Computed values

- Ba₂Pd₂Ga (R3̄m): r2SCAN+rVV10 R at λ = 450 nm 42 %, R at λ = 550 nm 42 %, R at λ = 633 nm 45 %, R at λ = 650 nm 48 %
- Pa₂SCl₈ (C2/m): r2SCAN+rVV10 E_hull 58 meV per atom, cohesion energy 4.53 eV atom⁻¹, density 3.41 g cm⁻³, formation enthalpy with spin-orbit coupling -2.063 eV atom⁻¹